Ca3Ga4Si2 [C2/m], (001) surface, 16.5 Å film by DFT (LDA) (remark: doubtful: it includes the strain energy of another functional's geometry) -> surface energy 0.90 J/m2
Hf4NbC2N3 [C2/m] by DFT-r2SCAN -> cell length a 10.70 Å, lattice constant b 3.211 Å, cell length c 7.872 Å
strontium bismuth zirconium oxide (SrBi2ZrO6) [R3], Sb_Bi (site 2 of 2), 1 in every 8 substituted by DFT-r2SCAN (remark: doubtful: the cell isn't fully relaxed) -> energy of substitution -0.30 eV
W5Al intermetallic [C2/m] by SevenNet-0 (machine-learned potential) -> Voigt–Reuss–Hill shear modulus 38.55 GPa, Young's modulus E in the Hill approximation 110.7 GPa, ω_max(Γ) of the simulation cell 304.1 cm⁻¹, ν_VRH 0.436, polycrystalline longitudinal elastic wave velocity vl 4.554 km/s, S-wave velocity of the polycrystalline material 1.534 km/s